Formula, System, Functional, Remark, ²H NMR quadrupolar coupling parameter C_Q [MHz], ηQ
InGaZnO4 in a low-density amorphous state at 4.75 g/cm³, "H atom (of a hydroxyl; nearest O at 1.006 and 1.58 Å; its O has Ga at 1.82 Å (which has 4 O), In at 2.24 Å (6 O)) at interstitial H (charge -1; as a hydroxyl; nearest metals Ga at 2.4 Å, In at 2.5 Å, In at 2.6 Å, In at 2.8 Å and Ga at 3.0 Å)", HSE06 on r2SCAN geometries, "such values missed their lab check, which had only other elements; a learned potential made the glass; it may ionize in a larger cell; metals trap two of the electrons, and in HSE06 such forms are almost never as stable as charge +1", 0.171, 0.06